* hexagonal Cu₅In (No. 189), (10-10)-oriented surface, 7.9 Å thick layer: SG4 (remark: doubtful: it includes the strain energy of another functional's geometry) surface formation energy 1.73 J/m2
* orthorhombic Hf₂CuSi₄ (No. 63), (0 0 1)-oriented surface, 9.1 Å thick layer: PET-OMAD-S (machine-learned potential) surface formation energy 1.92 J/m2
* tetragonal Ag₅Al₂ (No. 139), (1 1 0)-oriented surface, 4.3 Å thick layer: r2SCAN surface formation energy 1.04 J/m2
* tetragonal Hg₂SnSiAs₄ (No. 82), (1 0 0)-oriented surface, 12.0 Å thick layer: HSE06 (remark: doubtful: it includes the strain energy of another functional's geometry) surface formation energy 0.52 J/m2
* Ga4P3Sb (I-42m), (100) surface, 14.0 Å film: r2SCAN (remark: doubtful: it includes the strain energy of another functional's geometry) surface formation energy 1.34 J/m2
* antifluorite Mg₂Ge, (1 1 1)-oriented surface, 3.7 Å thick layer: PBEsol+D3(BJ) (remark: doubtful: it includes the strain energy of another functional's geometry) surface formation energy 0.93 J/m2
* LiRhS2 (P-3m1), (10-10) surface, 12.4 Å film: PBEsol surface formation energy 0.98 J/m2
* Mg2ScSn3 (Cmmm), (100) surface, 6.7 Å film: MACE-MPA-0 (machine-learned potential) surface formation energy 0.64 J/m2
* hexagonal Ca₃PtAl₃Sn₂ (No. 189), (10-10)-oriented surface, 6.3 Å thick layer: vdW-DF3-opt1 (remark: doubtful: it includes the strain energy of another functional's geometry) surface formation energy 1.05 J/m2
* hexagonal BaAgBi (No. 187), (11-20)-oriented surface, 12.2 Å thick layer: LDA (remark: doubtful: it includes the strain energy of another functional's geometry) surface formation energy 0.71 J/m2
* orthorhombic Sr₂Pb (No. 62), (0 0 1)-oriented surface, 20.2 Å thick layer: r2SCAN surface formation energy 0.55 J/m2
* tetragonal CaAuCuGe₂ (No. 119), (1 0 0)-oriented surface, 10.6 Å thick layer: r2SCAN+SOC (remark: doubtful: it includes the strain energy of another functional's geometry) surface formation energy 1.01 J/m2
* monoclinic Hf₂Nb₃C₂N₃ (No. 12), (1 0 0)-oriented surface, 18.4 Å thick layer: r2SCAN+SOC (remark: doubtful: it includes the strain energy of another functional's geometry) surface formation energy 3.68 J/m2
* Hf5Pd3 (P4/mmm), (110) surface, 6.9 Å film: r2SCAN+SOC (remark: doubtful: it includes the strain energy of another functional's geometry) surface formation energy 1.90 J/m2
* MoPt5Cu4 (P4/mmm), (101) surface, 5.4 Å film: EAM (force field) surface formation energy 2.44 J/m2
* tetragonal CeRuAsO (No. 129), (1 0 0)-oriented surface, 4.1 Å thick layer: r2SCAN (remark: doubtful: it includes the strain energy of another functional's geometry) surface formation energy 1.41 J/m2